Relaxed structures from a DFT study of the aqueous cleavage of the Ti-O bond of TiF3-OTi(OH)3 (a cluster model of TiO2) by HF; 3 further explicit waters

They can include metastable forms and fragments. Learned potentials proposed many of the starting structures.

An intermediate (4 F, 10 H, 7 O and 2 Ti atoms, singlet), relaxed in B3LYP-D4 in a continuum of water:
23
pbc="F F F"
O 2.527 -2.028 -0.771
Ti 0.519 -1.538 -0.091
O -0.117 -2.784 -1.251
O 0.694 -2.574 1.388
O -0.96 -0.54 0.335
Ti -1.669 1.104 0.517
F -2.417 0.984 2.201
F -1.005 1.777 -1.143
F -3.3 0.762 -0.286
F -0.077 1.827 1.307
O -2.385 3.255 0.674
O 1.744 -0.001 0.876
O 0.75 -0.112 -1.736
H 2.599 -2.391 -1.669
H 2.177 -0.284 1.697
H -0.319 -2.63 -2.188
H 0.779 -2.263 2.304
H -2.509 3.711 -0.175
H -3.214 3.386 1.162
H 3.209 -1.341 -0.698
H 1.171 0.775 1.114
H 0.162 0.679 -1.645
H 1.642 0.225 -1.92

An intermediate (4 F, 10 H, 7 O and 2 Ti atoms, singlet), relaxed in B3LYP-D4 in a continuum of water:
23
pbc="F F F"
O 2.464 -2.047 -0.81
Ti 0.46 -1.555 -0.123
O -0.182 -2.798 -1.284
O 0.637 -2.593 1.354
O -1.016 -0.554 0.307
Ti -1.727 1.088 0.491
F -2.486 0.96 2.169
F -1.06 1.767 -1.166
F -3.353 0.753 -0.323
F -0.133 1.803 1.291
O -2.463 3.229 0.647
O 1.688 -0.02 0.842
O 0.688 -0.127 -1.769
H 2.533 -2.411 -1.708
H 2.127 -0.306 1.659
H -0.389 -2.641 -2.219
H 0.721 -2.284 2.27
H -2.478 3.601 1.544
H -1.975 3.872 0.107
H 3.149 -1.361 -0.739
H 1.114 0.752 1.088
H 0.102 0.665 -1.675
H 1.579 0.207 -1.956

An intermediate (4 F, 10 H, 7 O and 2 Ti atoms, singlet), relaxed in B3LYP-D4 in a continuum of water:
23
pbc="F F F"
O -0.44 -0.045 -2.805
Ti 0.11 0.392 -1.323
O 1.419 1.086 0.626
O 2.089 -0.578 -1.559
O -0.413 -1.22 -0.221
Ti -1.032 -1.682 1.669
F -0.189 -3.285 1.689
F -1.726 -1.765 3.353
F 0.498 -0.777 2.277
F -2.552 -2.347 0.884
O -1.228 1.515 -0.571
O -1.962 0.252 1.585
O 1.207 2.113 -2.058
H -1.845 0.82 2.363
H 1.145 1.962 0.939
H 2.068 -1.495 -1.879
H 1.635 2.016 -2.925
H -0.736 -1.913 -0.822
H -1.995 1.757 -1.114
H -1.724 0.811 0.776
H 2.638 -0.588 -0.757
H 1.161 0.465 1.343
H 1.873 2.507 -1.471

The reactants' complex (4 F, 10 H, 7 O and 2 Ti atoms, singlet), relaxed in B3LYP-D4 in a continuum of water:
23
pbc="F F F"
O -1.188 -2.112 -0.138
Ti 0.085 0.96 0.987
O 0.185 2.21 -0.469
O -0.919 2.735 1.947
O 0.842 -0.372 0.079
Ti 0.897 -2.078 -0.658
F 0.408 -3.565 -1.644
F 2.619 -2.034 -1.235
F 1.278 -2.987 0.868
F 0.717 1.506 -2.662
O 1.207 1.16 2.417
O -1.502 0.044 1.323
O 0.269 -1.077 -2.442
H -1.591 -2.948 0.143
H -0.047 3.146 -0.373
H -1.768 3.016 1.568
H -1.476 -1.395 0.494
H 0.482 1.86 -1.681
H 1.939 0.537 2.554
H -1.076 2.648 2.902
H -2.215 0.382 1.887
H 0.386 -1.524 -3.295
H 0.469 -0.114 -2.572
